Calculated properties

A H_{i}^× center in cubic perovskite rubidium manganese trifluoride (supercell of 30 atoms) was studied in rSCAN, where its total spin magnetic moment of the cell equals 1 μ_B and its maximum spin magnetic moment on a single atom equals 4.084 μ_B.
The (110) surface of NaS2 [I-42d] (3.4 Å film) was studied in PBE+D3, where its ionisation energy equals 5.25 eV.
Within GGA-PBEsol, the (001) surface plane of Fe-Mn compound Fe2Mn [I4/mmm] (21.1 Å slab) (remark: doubtful) is found to have a DOS near EF (about ±0.2 eV) of 1.189 states/eV per atom, a spin polarisation near the Fermi level of -10.94 % and a maximum spin magnetic moment on a single atom of 2.100 μ_B.
The (001) surface plane of ordered Ge0.4Si0.6 [C2/m] (5.3 Å layer with hydrogen surface passivation) was studied in DFT-LDA, where its ionisation energy equals 5.39 eV.
In2CS [P3m1] was studied in PET-MAD-S 1.6+D3(BJ) (machine-learned potential), where its B0 equals 76 GPa.
The (001) surface plane of Rh-Co compound RhCo [C2/m] (15.8 Å slab) was studied in DFT-LDA, where its DOS near EF (about ±0.2 eV) equals 1.552 states/eV per atom, its spin polarisation near the Fermi level equals -3.15 % and its maximum spin magnetic moment on a single atom equals 1.747 μ_B.
As substituting for Sn in SnSi3 [P-4m2] (1 in 8) was studied in SevenNet-0 (machine-learned potential), where its ΔE_sub equals -0.51 eV.
Within GGA-PBEsol, the (001) surface plane of Nb (niobium metal) [Im-3m] (11.4 Å slab) is found to have an electron work function of 3.62 eV. In the lab, it shows a work function of 4.02 eV (bcc, single crystal, (001) face).
Within GGA-PBE, Gd8O8Se3S [P-3m1] is found to have a volume of 18.0 Å3/atom.
Within EAM (force field), W (tungsten) [Im-3m] is found to have a Voigt–Reuss–Hill shear modulus of 158.5 GPa, a polycrystalline Young's modulus (Hill) of 405.9 GPa, a single-crystal elastic constant C11 of 514.8 GPa, a single-crystal elastic constant C12 of 204.8 GPa, a single-crystal elastic constant C44 of 160.9 GPa and a Poisson's ratio (Voigt–Reuss–Hill average) of 0.280. Measurements on it find a shear modulus of 160 GPa (bcc, polycrystal), a Young's modulus of 407 GPa (bcc, 293 K), a C11 of 501 GPa (bcc), a C12 of 203 GPa (cubic, single crystal, 298 K), a C44 of 151 GPa (bcc, single crystal, 298 K) and a Poisson's ratio of 0.27 (298 K, typical handbook value, wrought metal).
Within GGA-PBE, CaIn2Si2 (calcium indium silicide) [P4mm] (remark: doubtful: it includes the strain energy of another functional's geometry) is found to have a ΔEf of 0.06 eV atom⁻¹.
Within GGA-PBE, the (11-20) surface plane of AgCrSe2 (silver chromium diselenide) [R3m] (3.8 Å slab) is found to have a maximum spin magnetic moment on a single atom of 2.843 μ_B.